Computed values

Q: What does DFT-PBEsol give for Ag2TiCl6 (R-3) (on the lattice of Ag2ZrCl6)?
A: The wavenumber of the lowest-lying optical phonon at the Brillouin zone centre (negative if imaginary) is 34.54 cm-1, the ⟨ε∞⟩ is 5.567 and the orientationally averaged refractive index in the long-wavelength limit is 2.360.

Task: estimate the DFT-PBEsol result for RhMgAgH6 (F-43m, no. 216) (on the lattice of NaMgRhH6).
Answer: wavenumber of the lowest-lying optical phonon at the Brillouin zone centre (negative if imaginary) -344.2 cm-1, ⟨ε∞⟩ 6.204, orientationally averaged refractive index in the long-wavelength limit 2.491 and optical birefringence (extraordinary minus ordinary) 0.000